orthorhombic V₂WMo₃ [Cmmm, No. 65] by r2SCAN meta-GGA -> CIELAB lightness 81, CIE 1976 a* coordinate 0.00, CIELAB b* (+ yellow, − blue) 1, C*ab 1
orthorhombic LiPd₆Be₅ [Immm, No. 71] by r2SCAN meta-GGA -> mean Bader effective charge QB of Li 0.83 e, mean Bader effective charge QB of Pd -1.39 e, mean Bader effective charge QB of Be 1.51 e
FeCl4 [Cmmm] by r2SCAN+U+rVV10 -> formation energy from the elements -0.7 eV atom⁻¹
trigonal NaAgHfCl₆ [P3̄1c, No. 163] by r2SCAN+rVV10 -> bulk modulus 25 GPa
orthorhombic Zr₂ON₂ [Pnma, No. 62] by r2SCAN meta-GGA -> electron effective mass along the a axis 0.59 m_0, effective mass of electrons along the crystallographic c axis 0.62 m_0, conduction-band effective mass along b 1.3 m_0
tetragonal HfTi₂AuC [P4/mmm, No. 123] by r2SCAN meta-GGA -> 5d-projected local density of states at the Fermi level per eV per hafnium atom 0.31, 3d-projected local density of states at the Fermi level per eV per titanium atom 0.67, 5d-projected local density of states at the Fermi level per eV per gold atom 0.090, 2p-projected local density of states at the Fermi level per eV per carbon atom 0.041
monoclinic K₆AuCl₅ [C2/m, No. 12] by r2SCAN+rVV10 -> calculated smallest valence-to-conduction band separation at the same k-point 4.49 eV, calculated electronic band gap Eg with SOC included 4.30 eV
cubic YbB₁₂ [Fm3̄m, No. 225] by r2SCAN meta-GGA -> spectral position of the reflectivity minimum 460 nm, reflectance R(λ_dip) 32 %
trigonal CaZn₂As₂ [P3̄m1, No. 164] by r2SCAN meta-GGA -> band gap pressure coefficient 38.8 meV/GPa, calculated V(dE_g/dV) -2.52 eV, calculated volume deformation potential of the minimum direct band gap -2.52 eV, bulk modulus 65.1 GPa
rhombohedral Zr₃MnNi₈ [R3m, No. 160] by r2SCAN meta-GGA -> net spin moment 0.4 μB per atom
monoclinic SrYbF₅ [C2/c, No. 15] by r2SCAN shifted to the HSE06 gap -> direct absorption edge (α = 1 μm⁻¹) 6.61 eV, calculated onset energy in excess of the band gap Eg 0.03 eV, direct absorption edge (α = 10 μm⁻¹) 13.61 eV, optical absorption coefficient for vertical transitions at a wavelength of 589 nm 0.00 per μm, ideal PCE at 0.5 μm absorber thickness (direct transitions only) 0.0 %
monoclinic La₂GdB₁₀O₁₉ [C2, No. 5] by r2SCAN meta-GGA -> saturation magnetization 0.28 T